DFT results

DFT-r2SCAN gives orthorhombic CaN₂Si (Pna2₁, No. 33) a hole effective mass along the c axis of 1.1 mₑ, a hole effective mass along [100] of 2.0 mₑ and a hole effective mass along b of 2.8 mₑ.